First-principles data

ScAl7N8 (space group Cm), interstitial Zn, an ordered alloy; r2SCAN with HSE06 band edges (remark: a lower state may be missing); most positive stable charge state: 2 e
YAG (Y3Al5O12) (space group Ia-3d, no. 230), Ti_Al center, lattice site of multiplicity 16 and Wyckoff letter a, bonded to 6 O, bond lengths averaging 1.92 Å; DD-RSH-CAM (remark: this method missed its lab check); most positive stable charge state: 1 e
1T-HfS2 (space group P-3m1), interstitial F; DD-RSH-CAM (remark: a lower state may be missing; this method missed its lab check); most positive stable charge state: 1 e; lowest thermodynamically stable charge state: -1 e
cubic diamond (C), P_i center; HSE (remark: a lower state may be missing; this method missed its lab check); most positive stable charge state: 1 e; lowest thermodynamically stable charge state: -1 e